Compound; Symmetry; System; Functional; Remark; Substitution energy [eV]
Mg4STe3; Pmm2; Cl substituting for S, 1 in 4; BLYP; doubtful: it includes the strain energy of another functional's geometry; 1.3
infinite-layer SrCuO₂; -; Re at the Sr position, 1 of 8 replaced; PBEsol; doubtful; 4.8
Hf4PdGa; P4/mcc; Ag substituting for Pd, 1 in 4; PET-OMat-S (machine-learned potential); -; 1.7
ZnAl₂O₄ spinel; Fd-3m; As at the Al position, 1 of 16 replaced; r²SCAN; -; 7.5